First-principles data

crystal  symmetry  system  method  result
HfAg$_2$Au  I4/mmm  lattice fixed to that of TiAg$_2$Au  MACE-MPA-0 (machine-learned potential)  lowest optical-branch frequency at the BZ center (negative for an imaginary mode) 107.9 cm-1
Cd$_2$GeSiSb$_4$  I$\bar{4}$  -  PBEsol  lowest optical-branch frequency at the BZ center (negative for an imaginary mode) 32.78 cm-1; κ$_l$,avg (300 K) 4.753 W m-1 K-1; phonon thermal conductivity perpendicular to the c-axis at room temperature 4.981 W m-1 K-1; c-axis κ$_{lat}$ at room temperature 4.296 W m-1 K-1; mean κ$_{lat}$ of the monoisotopic crystal at room temperature 4.807 W m-1 K-1
Li$_3$SeO$_4$F  P$\bar{4}$3m  -  PBEsol  lowest optical-branch frequency at the BZ center (negative for an imaginary mode) -167.6 cm-1; average high-frequency dielectric constant 2.887; long-wavelength refractive index n$_∞$ averaged over polarisation directions 1.699; Δn (n$_e$ − n$_o$) 0.000
Li$_3$TaTe$_4$  P$\bar{4}$3m  -  PET-OMat-S (machine-learned potential)  lowest optical-branch frequency at the BZ center (negative for an imaginary mode) 31.07 cm-1; κ$_l$,avg (300 K) 0.596 W m-1 K-1; mean κ$_{lat}$ of the monoisotopic crystal at room temperature 0.600 W m-1 K-1